Formula	Space group	Case	Method	Result
Br1 Cl1 I1 Y1	No. 2	-1% uniaxial strain parallel to [010]	rVV10	energy relative to the unstrained cell 0.463 meV/atom; uniaxial stress, positive in tension -0.497 GPa
α-Si3N4	P31c	+3.6% shear strain between [0001] and [11-20]	MACE-MPA-0 (machine-learned potential)	energy relative to the unstrained cell 5.377 meV/atom; shear stress 4.511 GPa
titanium ruthenium silicide (TiRuSi)	No. 62	(001) biaxial strain, ε = -3%	CHGNet 0.3.0 (machine-learned potential)	energy relative to the unstrained cell 4.720 meV/atom; mean in-plane stress, positive in tension -1.317 GPa
Sc2Ru3Co intermetallic	No. 166	+2% strain along the [0001] axis, no transverse cell relaxation	PET-OMat-S (machine-learned potential)	energy relative to the unstrained cell 5.374 meV/atom; uniaxial stress, positive in tension 5.348 GPa
Au2Ag3 intermetallic	No. 71	+1.8% [010]/[100] shear strain	PET-OMAD-S (machine-learned potential)	energy relative to the unstrained cell 0.770 meV/atom; shear stress 0.825 GPa
pyrite-type PbO2	No. 205	+1.5% uniaxial strain parallel to [001]	LDA	energy relative to the unstrained cell 1.197 meV/atom; uniaxial stress, positive in tension 1.986 GPa
Ti5Mo4 intermetallic	No. 164	(10-10) biaxial strain, ε = +2.4%	EAM (force field)	energy relative to the unstrained cell 16.10 meV/atom; mean in-plane stress, positive in tension 6.284 GPa
Pb2Sn2SeS3	Cmmm	+1% uniaxial strain along [001]	N12	energy relative to the unstrained cell 0.418 meV/atom; uniaxial stress, positive in tension 0.619 GPa